DFT results

Formula; Space group; System; Functional; Remark; Result
Zn₂Cd₂SeTe₃; Amm2; -; TASK; -; electron effective mass m* 0.16 m_e
Ba₅Bi₂OTe; P4/mmm; -; HSE06 hybrid DFT; -; computed direct gap E_g,dir 0.977 eV
Ag2CoAl3; P4/mmm; on the lattice of Ir2CoAl3; PET-OMat-S (machine-learned potential); -; lowest q = 0 optical phonon frequency ν_opt (minus sign if imaginary) 100.0 cm-1
NaPCO; R-3; -; r2SCAN meta-GGA; without LO-TO splitting; maximum zone-center phonon frequency (no LO-TO splitting) 1104 cm-1
La₂VAsO₈; I-4m2; -; DFT (PBEsol); -; "lattice thermal conductivity (κ_xx + κ_yy + κ_zz)/3 at 300 K 7.291 W/(m·K); κ_L perpendicular to c at 300 K 6.513 W/(m·K); phonon thermal conductivity along the c-axis at 300 K 8.846 W/(m·K); Tr(κ_L)/3 at 300 K with zero isotopic mass variance 7.295 W/(m·K)"
MgGeN2; R-3m; -; PET-OMat-S+D3(BJ) (machine-learned potential); -; volume 9.4 Å3/atom
CsRbZn₂I₆; Cm; -; DFT-LDA; doubtful: it relaxed to a cell whose proportions differ from the given one's by over 8%; volume 39.1 Å3/atom
Ti2CAs; R3m; -; r2SCAN meta-GGA; -; "ρ_ab (phonon-limited, 300 K) 37.66 μΩ·cm; c-axis resistivity due to electron-phonon scattering at 300 K 30.09 μΩ·cm; λ_e-ph 0.692; electron MFP at 300 K 3.106 nm"